DFT results

At the r2SCAN+U level, Eu2PuMoO6 in C2/m shows a magnetisation of 1.64 T and a spin polarisation at Fermi level of 100 %. At the r2SCAN+U level, Cu2CoTeO6 in C2/c shows a magnetisation of 0.10 T and a spin polarisation at Fermi level of 100 %. At the r2SCAN+U level, LiV₂F₆ in P4₂/mnm shows a magnetisation of 0.58 T and a spin polarisation at Fermi level of 100 %. According to r2SCAN, NaGdTi₂O₆ in Pmn2₁ has a magnetisation of 0.73 T. According to r2SCAN, YCrNpO₆ in P-31c has a magnetisation of 0.40 T. According to r2SCAN, TiV4W3 in P4/mmm has a magnetisation of 0.23 T and a spin polarisation at Fermi level of -18 %. At the r2SCAN+rVV10 level, CsYbGeTe₃ in Cmcm shows a magnetisation of 0.016 T and a spin polarisation at Fermi level of -81 %. At the r2SCAN+U+rVV10 level, W2NI8 in P-1 shows a magnetisation of 0.031 T and a spin polarisation at Fermi level of 91 %. According to r2SCAN+U, W₂O₂(PO₄)(P₂O₇) in P-1 has a magnetisation of 0.045 T. At the r2SCAN level, Eu2Mg3H10 in C2/m shows a magnetisation of 0.99 T. At the r2SCAN+rVV10 level, K2ReS4 in P21/m shows a magnetisation of 0.062 T and a spin polarisation at Fermi level of 100 %. According to r2SCAN, La₉In₃N₂ in P-3m1 has a magnetisation of 0.046 T and a spin polarisation at Fermi level of 8 %. According to r2SCAN+U, NaLiNi(PO₄)F in P2₁/c has a magnetisation of 0.25 T. At the r2SCAN+U level, Li₅NiCl₈ in Cmmm shows a magnetisation of 0.044 T. At the r2SCAN level, Ti₄Fe₃Co₂ in P-3m1 shows a magnetisation of 0.52 T and a spin polarisation at Fermi level of 49 %. At the r2SCAN level, Tl₆RuF₁₂ in P-1 shows a magnetisation of 0.063 T. At the r2SCAN+U level, elpasolite Cs₂LiUCl₆ shows a magnetisation of 0.11 T. At the r2SCAN level, Ce₁₂Re₅C₁₅ in P-62m shows a magnetisation of 0.22 T and a spin polarisation at Fermi level of 70 %. At the r2SCAN+rVV10 level, Cs₃CeCu₂Br₉ in P-3m1 shows a magnetisation of 0.038 T and a spin polarisation at Fermi level of -1 %. According to r2SCAN+U, Mn₃Fe(PO₄)₄ in Pm has a magnetisation of 0.042 T. At the r2SCAN level, LaCoNiAs₂ in P4/nmm shows a magnetisation of 0.14 T and a spin polarisation at Fermi level of -36 %. At the r2SCAN level, La₂Mg₂Co₁₅ in R-3m shows a magnetisation of 1.07 T and a spin polarisation at Fermi level of -61 %. According to r2SCAN+U, Ca2FeO4 in Pbam has a magnetisation of 0.56 T and a spin polarisation at Fermi level of 100 %. At the r2SCAN+U+rVV10 level, CsPbMnCl₆ in P1 shows a magnetisation of 0.19 T. At the r2SCAN level, Mn₂Rh₃Si in Cmmm shows a magnetisation of 1.34 T and a spin polarisation at Fermi level of 31 %. At the r2SCAN level, Fe₅Rh₆Cu in Cmmm shows a magnetisation of 1.67 T and a spin polarisation at Fermi level of -7 %. At the r2SCAN level, ScNi₃Ge₂ in P6/mmm shows a magnetisation of 0.13 T and a spin polarisation at Fermi level of 10 %. At the r2SCAN level, K₂AgPbF₈ in P-1 shows a magnetisation of 0.055 T. According to r2SCAN+U, KAgUCl₆ in P-31c has a magnetisation of 0.081 T. According to r2SCAN+U, FrMo(SO₄)₂ in P-3 has a magnetisation of 0.18 T. At the r2SCAN+U level, EuMnTeO6 in P312 shows a magnetisation of 0.99 T and a spin polarisation at Fermi level of 100 %. According to r2SCAN+U, Ra₂NiPaO₆ in Fm-3m has a magnetisation of 0.077 T and a spin polarisation at Fermi level of 100 %.